Simulation summary

tetragonal K3NbO8 (I-42m) by PBEsol => unit-cell parameter a 6.792 Å, length of lattice vector c 7.768 Å, mass density 3.134 g/cc, average nearest-neighbor distance ⟨dNN⟩ 1.832 Å, shortest O–neighbor distance in the first coordination shell 1.488 Å, longest O bond length in the first coordination shell 1.488 Å [measured: a = 6.79, c = 7.88 Å (K3CrO8 type)]
chalcopyrite zinc silicon arsenide by LDA => volume per atom 20.9 Å³ per atom
monoclinic ordered Ga0.5Al0.5N (Cm) by PBEsol => volume per atom 10.9 Å³ per atom
rhombohedral ordered InSe0.75S0.25 (R3m) by PBEsol+D3 => calculated Eg^dir 0.309 eV
MoTe2 (molybdenum ditelluride), 2D slab by LDA => conduction band minimum below the vacuum level 3.94 eV
tetragonal CoMnNi3Pd3 (P-4m2), -1% (001) biaxial strain by PBE => average DOS within approximately ±0.2 eV of the Fermi level 1.089 states/eV per atom, spin polarisation near the Fermi level -66.13 %, largest on-site spin moment 3.801 Bohr magnetons, strain energy 1.939 meV/atom, average in-plane stress (tensile positive) -2.303 GPa
Ga4AsSb3 (R3m) by LAK => calculated band gap 0.00 eV [measured: GaAs0.25Sb0.75 (alloy, F-43m): band gap = 0.68 eV (polycrystal, 300 K, optical)]
monoclinic Li3Mn3O8Sb (C2/m) by MACE-MPA-0 (machine-learned potential) => bulk modulus B0 87 GPa
SSb2Te2, 2D slab, +1.2% in-plane biaxial strain by r2SCAN => average nearest-neighbor distance ⟨dNN⟩ 2.687 Å, distance between the outermost atomic planes 7.161 Å, shortest S–neighbor distance in the first coordination shell 2.450 Å, longest S bond length in the first coordination shell 2.450 Å
rhombohedral PbTe2Zn (R-3m) by PET-OMat-S (machine-learned potential) => VRH shear modulus G 10.11 GPa, Hill Young's modulus EH 28.20 GPa, C11 58.68 GPa, C12 39.91 GPa, C13 33.86 GPa, C33 70.34 GPa
monoclinic Ta7Ti (P2/m) by EAM (force field) => VRH shear modulus G 63.60 GPa, Hill Young's modulus EH 170.3 GPa, Poisson's ratio (Hill) 0.339, longitudinal acoustic velocity (polycrystalline average) 4.149 km s⁻¹, transverse sound velocity vt of the polycrystalline aggregate 2.047 km s⁻¹, elastic Debye temperature θD 261.2 K
ScInN2 (C2/m), +0.8% biaxial strain in the (001) plane by PBEsol (remark: doubtful) => directionally averaged hole effective mass (harmonic mean) 0.560 m0